Calculated properties

At the r2SCAN level, Cs2(NO3)Br [Imm2] (element: N, hole: whole) shows a distance of the first peak above the first inflection of 0.4 eV. According to r2SCAN, Li₅Cu(PO₄)₂ [No. 6] (element: O, hole: whole) has a distance of the first peak above the first inflection of 2.0 eV. According to r2SCAN, NH4CuSO3 [R-3] (element: O, hole: whole) has a distance of the first peak above the first inflection of 1.8 eV.